| compound | space group | theory | remark | result |
|---|---|---|---|---|
| MgPb3Se2Te2 | Cmm2 | mBJ | - | onset of strong absorption (10 per μm) 1.874 eV; reflectance at 589 nm 45.66 %; refractive index at 589 nm 4.961; extinction coefficient at 589 nm 0.994; extinction coefficient at 193 nm 1.554 |
| BaSrGeS4 | P21/m | MACE-MPA-0 (machine-learned potential) | without LO-TO splitting | highest zone-center phonon 379 cm⁻¹ |